First-principles data

Mo(CO)6 adsorbed on a full inhibitor layer of CF3COOH (bound by CF3COOH + OH* → C2O2F3* + H2O; 3.4 per nm²) on amorphous SiO2 with 4.1 OH/nm² (A = 1.45 nm², P = 10 Pa) was studied in transition-state theory on optB88-vdW//r2SCAN+rVV10 (remark: not checked against measurements; one patch of a glass that a learned potential made; the slab has a lower form; with estimated vibrations), where its log10(equilibrium coverage) of the molecularly adsorbed species at 250 °C, as a fraction of sites and with reactions neglected equals -6.2.
Within transition-state theory on HSE06-D3(BJ)//r2SCAN+rVV10, (cyclopentadienyl)tris(dimethylamido)hafnium adsorbed on a full inhibitor layer of butyltrihydroxysilane (bound by Si(nBu)(OH)3 + NH2* → SiC4H11O3* + NH3; 3.4 per nm²), less one molecule per cell, on amorphous Si3N4 with 4.3 NH2 and 4.3 NH per nm² (1.16 nm² cell, gas at 10 Pa) (remark: not checked against measurements; one patch of a glass that a learned potential made; the reference layer relaxed to a lower form; the slab has a lower form; with estimated vibrations) is found to have a log10(equilibrium coverage) of the molecularly adsorbed species at 250 °C, as a fraction of sites and with reactions neglected of -4.9.
Within transition-state theory on optB88-vdW//r2SCAN+rVV10, tetrakis(dimethylamido)molybdenum adsorbed on a full inhibitor layer of (dimethylamino)trimethylsilane (bound by SiMe3(NMe2) → SiC5H14N* + ½ H2; 2.0 per nm²) on clean W(110) (A = 1.48 nm², P = 10 Pa) (remark: not checked against measurements; with estimated vibrations) is found to have a log10(equilibrium coverage) of the molecularly adsorbed species at 250 °C, as a fraction of sites and with reactions neglected of -7.8.
Within transition-state theory on rev-vdW-DF2//r2SCAN+rVV10, trimethylaluminium adsorbed on a full inhibitor layer of butanethiol (bound by BuSH → C4H9S* + ½ H2; 5.7 per nm²) on clean Ru(0001) (A = 1.57 nm², P = 10 Pa) (remark: not checked against measurements; with estimated vibrations) is found to have a log10(equilibrium coverage) of the molecularly adsorbed species at 250 °C, as a fraction of sites and with reactions neglected of -9.1.
Within transition-state theory on rev-vdW-DF2//r2SCAN+rVV10, tricarbonyl(2,3-dimethylbutadiene)ruthenium adsorbed on a full inhibitor layer of butanal (bound by butanal → C4H7O* + ½ H2; 5.6 per nm²), less one molecule per cell, on pristine TiN(100) (A = 1.78 nm², P = 10 Pa) (remark: not checked against measurements; its electronic state is in doubt; with estimated vibrations) is found to have a log10(equilibrium coverage) of the molecularly adsorbed species at 250 °C, as a fraction of sites and with reactions neglected of -11.0.
Within transition-state theory on optB88-vdW//r2SCAN+rVV10, bis(cyclopentadienyl)dihydridomolybdenum adsorbed on a full inhibitor layer of acetic acid (bound by AcOH + OH* → C2H3O2* + H2O; 5.4 per nm²) on amorphous Al2O3 with 7.2 OH/nm² (A = 1.11 nm², P = 10 Pa) (remark: not checked against measurements; one patch of a glass that a learned potential made; the reference layer relaxed to a lower form; the slab has a lower form; with estimated vibrations) is found to have a log10(equilibrium coverage) of the molecularly adsorbed species at 250 °C, as a fraction of sites and with reactions neglected of -6.4.
Within transition-state theory on HSE06-D3(BJ)//r2SCAN+rVV10, butyl(dimethylamino)dimethylsilane adsorbed on amorphous HfO2 with 6.7 OH/nm² (A = 1.19 nm², P = 10 Pa) (remark: not checked against measurements; crowded by its periodic images; one patch of a glass that a learned potential made) is found to have a log10(equilibrium coverage) of the molecularly adsorbed species at 250 °C, as a fraction of sites and with reactions neglected of -2.1.
Mo(C6H6)2 adsorbed on a full inhibitor layer of butanethiol (bound by BuSH → C4H9S* + ½ H2; 5.9 per nm²), less one molecule per cell, on clean Mo(110) (A = 1.54 nm², P = 10 Pa) was studied in transition-state theory on rev-vdW-DF2//r2SCAN+rVV10 (remark: not checked against measurements; a structure isn't fully relaxed; with estimated vibrations), where its log10(equilibrium coverage) of the molecularly adsorbed species at 250 °C, as a fraction of sites and with reactions neglected equals -8.3.